Computed values

| crystal | space group | theory | remark | magnetic moment per atom [μB/atom] |
|---|---|---|---|---|
| scheelite SrWO4 | I41/a | HSE06 hybrid DFT | - | 0.0 |
| Li$_{5}$ReN$_{4}$ | No. 59 | r2SCANh | - | 0.0 |
| CaMg$_{8}$Pd$_{4}$ | No. 139 | r2SCAN meta-GGA | - | 0.0 |
| CuCo$_{2}$(PO$_{4}$)$_{2}$ | No. 2 | r2SCAN+U | the magnetic order is undecided | 0.0 |